HSE06//r²SCAN+rVV10 run on initially bare α-Al2O3(0001), after adsorbing 10.2 HBr per nm², reaction HBr(g) → HBr(surface, split or whole), 1.37 nm² cell (remark: not checked against measurements; a rebuilt layer, which a real surface needn't reach) finished: mean ΔE_rxn from zero up to this coverage = -0.54 eV, mean energy of reaction for raising the coverage from 7.3 per nm² to this value = 1.32 eV
RPBE//r²SCAN+rVV10 run on initially clean Al(110) after adsorption of 26.7 F atoms per nm², reaction F(g) → F(surface), 0.90 nm² slab cell (remark: r2SCAN+rVV10 missed its lab check; a rebuilt layer, which a real surface needn't reach) finished: mean ΔE_rxn from zero up to this coverage = -5.29 eV
r²SCAN+rVV10 run on hydroxylated m-ZrO2(-111) [4.5 bridging OH nm⁻², 0.8 OH nm⁻² → Br], reaction OH(surface) + HBr(g) → Br(surface) + H2O(g), 1.33 nm² slab cell (remark: not checked against measurements) finished: mean ΔE_rxn from zero up to this coverage = -0.75 eV
HSE06//r²SCAN+rVV10 run on MgO(111) pre-hydroxylated to 13.1 bridging OH/nm², with 9.8 OH/nm² subsequently displaced by Cl, reaction OH(surface) + 1/2 Cl2(g) → Cl(surface) + 1/2 O2(g) + 1/2 H2(g), 0.92 nm² slab cell (remark: not checked against measurements; a rebuilt layer, which a real surface needn't reach; this coverage is unstable against its neighbours, or a lower structure was missed) finished: mean ΔE_rxn from zero up to this coverage = 1.96 eV
RPBE//r²SCAN+rVV10 run on 4H-SiC(0001) slab with each top Si singly terminated by OH, after one-for-one replacement of OH with F to a coverage of 3.1 F/nm², reaction OH(surface) + 1/2 F2(g) → F(surface) + 1/2 O2(g) + 1/2 H2(g), 0.98 nm² slab cell (remark: r2SCAN+rVV10 missed its lab check on metals; on the hexagonally stacked one of this polytype's two terraces; the starting surface has a lower form) finished: mean ΔE_rxn from zero up to this coverage = -0.69 eV
r²SCAN+rVV10 run on silicon (100)-(2×1) with a single hydrogen on each dimer atom, after 1.7 H per nm² are replaced by fluorine, reaction H(surface) + 1/2 F2(g) → F(surface) + 1/2 H2(g), 1.18 nm² slab cell (remark: this method missed its lab check on metals) finished: mean ΔE_rxn from zero up to this coverage = -3.83 eV
r²SCAN+rVV10 run on initially clean Ru(0001) after adsorption of 5.3 F atoms per nm², reaction HF(g) → F(surface) + 1/2 H2(g), 0.76 nm² slab cell (remark: this method missed its lab check) finished: mean ΔE_rxn from zero up to this coverage = -0.52 eV
r²SCAN+rVV10 run on initially bare GaN(10-10), after adsorbing 12.2 F per nm², reaction 1/2 F2(g) → F(surface), 0.99 nm² cell (remark: not checked against measurements; a rebuilt layer, which a real surface needn't reach) finished: mean ΔE_rxn from zero up to this coverage = -3.27 eV, mean energy of reaction for raising the coverage from 6.1 per nm² to this value = -3.20 eV
r²SCAN+rVV10 run on initially bare Au(100), after adsorbing 0.7 Br per nm², reaction 1/2 Br2(g) → Br(surface), 1.34 nm² cell (remark: this method missed its lab check) finished: mean ΔE_rxn from zero up to this coverage = -1.54 eV
HSE06//r²SCAN+rVV10 run on rearranged variant of OH/a-InGaZnO4 after 6.9 Cl-for-OH substitutions per nm², reaction OH(surface) + HCl(g) → Cl(surface) + H2O(g), 1.16 nm² slab cell (remark: not checked against measurements; a rebuilt layer, which a real surface needn't reach; one patch of a glass that a learned potential made) finished: mean ΔE_rxn from zero up to this coverage = -0.36 eV, mean energy of reaction for raising the coverage from 5.2 per nm² to this value = 0.10 eV
RPBE//r²SCAN+rVV10 run on initially clean Ir(111) after adsorption of 11.8 N atoms per nm², reaction 1/2 N2(g) → N(surface), 0.76 nm² slab cell (remark: r2SCAN+rVV10 missed its lab check) finished: mean ΔE_rxn from zero up to this coverage = 0.94 eV, mean energy of reaction for raising the coverage from 7.9 per nm² to this value = 1.65 eV
RPBE//r²SCAN+rVV10 run on amorphous HfO2 with 3.3 Br per nm² put in place of OH, relative to a starting surface with 6.7 OH per nm², reaction OH(surface) + HBr(g) → Br(surface) + H2O(g), 1.20 nm² slab cell (remark: not checked against measurements; a rebuilt layer, which a real surface needn't reach; one patch of a glass that a learned potential made) finished: mean ΔE_rxn from zero up to this coverage = -0.36 eV, mean energy of reaction for raising the coverage from 1.7 per nm² to this value = -0.16 eV
RPBE//r²SCAN+rVV10 run on AlN(10-10), with one OH on each top Al and one H on each top N, after adsorbing 2.2 HF per nm², reaction HF(g) → HF(surface, split or whole), 0.93 nm² slab cell (remark: not checked against measurements; a rebuilt layer, which a real surface needn't reach; the starting surface has a lower form) finished: mean ΔE_rxn from zero up to this coverage = -1.71 eV, mean energy of reaction for raising the coverage from 1.1 per nm² to this value = -1.16 eV
r²SCAN+rVV10 run on initially adsorbate-free β-Ga2O3(010) surface in a rearranged configuration, carrying adsorbed H at 14.6/nm², reaction H(g) → H(surface), 1.37 nm² slab cell (remark: not checked against measurements; a rebuilt layer, which a real surface needn't reach) finished: mean ΔE_rxn from zero up to this coverage = -2.76 eV
rev-vdW-DF2//r²SCAN+rVV10 run on (0001) face of β-Si3N4 (6.0 NH2 + 6.0 NH per nm²) after adsorption of 0.7 HCl per nm², reaction HCl(g) → HCl(surface, split or whole), 1.50 nm² slab cell (remark: not checked against measurements) finished: mean ΔE_rxn from zero up to this coverage = -0.96 eV
r²SCAN+rVV10 run on initially clean NiSi(010) (Pnma setting, b the shortest axis) after adsorption of 14.2 Br/nm², reaction HBr(g) → Br(surface) + 1/2 H2(g), 1.13 nm² slab cell (remark: not checked against measurements; a rebuilt layer, which a real surface needn't reach; the starting surface has a lower form) finished: mean ΔE_rxn from zero up to this coverage = -0.91 eV
(RPA+rSE)@PBEsol//r²SCAN+rVV10 run on (111) surface of cubic bixbyite Y2O3, initially clean, following adsorption of 0.5 HCl nm⁻², reaction HCl(g) → HCl(surface, split or whole), 1.94 nm² slab cell (remark: not checked against measurements; rSE may overbind here) finished: mean ΔE_rxn from zero up to this coverage = -3.30 eV
HSE06//r²SCAN+rVV10 run on monolayer MoS2 + 5.7 H/nm² adsorbed, reaction 1/2 H2(g) → H(surface), 1.40 nm² slab cell (remark: not checked against measurements; this coverage is unstable against its neighbours, or a lower structure was missed) finished: mean ΔE_rxn from zero up to this coverage = 1.38 eV, mean energy of reaction for raising the coverage from 2.9 per nm² to this value = 1.17 eV
rev-vdW-DF2//r²SCAN+rVV10 run on fluorinated bixbyite In2O3(111), with 3.4 bridging F per nm², after replacing 1.1 O per nm² by 2 F each, reaction O(surface) + F2(g) → 2 F(surface) + 1/2 O2(g), 1.78 nm² cell (remark: not checked against measurements) finished: mean ΔE_rxn from zero up to this coverage = -4.16 eV
rev-vdW-DF2//r²SCAN+rVV10 run on initially bare Cu(100), after adsorbing 11.8 Br per nm², reaction HBr(g) → Br(surface) + 1/2 H2(g), 1.01 nm² cell (remark: r2SCAN+rVV10 missed its lab check; a rebuilt layer, which a real surface needn't reach) finished: mean ΔE_rxn from zero up to this coverage = -0.91 eV
RPBE//r²SCAN+rVV10 run on rearranged form of bare C54-TiSi2(001), after adsorbing 15.3 Cl per nm², reaction Cl(g) → Cl(surface), 1.57 nm² slab cell (remark: not checked against measurements; a rebuilt layer, which a real surface needn't reach) finished: mean ΔE_rxn from zero up to this coverage = -2.90 eV
RPBE//r²SCAN+rVV10 run on fluorinated wurtzite ZnO(0001) (5.6 bridging F/nm²) after adsorption of 1.8 HF/nm², reaction HF(g) → HF(surface, split or whole), 1.08 nm² slab cell (remark: not checked against measurements; a rebuilt layer, which a real surface needn't reach; the polar slab has an unscreened field) finished: mean ΔE_rxn from zero up to this coverage = -1.10 eV, mean energy of reaction for raising the coverage from 0.9 per nm² to this value = -1.01 eV
rev-vdW-DF2//r²SCAN+rVV10 run on 2×1 dimer-reconstructed (100) face of Si0.5Ge0.5, with one H bonded to each dimer atom, once it has adsorbed 19.6 × 10¹⁴ O cm⁻², reaction H2O(g) → O(surface) + H2(g), 1.23 nm² slab cell (remark: r2SCAN+rVV10 missed its lab check on metals; a rebuilt layer, which a real surface needn't reach; one random arrangement of the alloy) finished: mean ΔE_rxn from zero up to this coverage = -1.19 eV
RPBE//r²SCAN+rVV10 run on initially clean, siloxane-terminated α-quartz SiO2(0001) with 3.5 O/nm² replaced by Cl (2 Cl per O), reaction O(surface) + Cl2(g) → 2 Cl(surface) + 1/2 O2(g), 1.44 nm² slab cell (remark: not checked against measurements; a rebuilt layer, which a real surface needn't reach) finished: mean ΔE_rxn from zero up to this coverage = 0.64 eV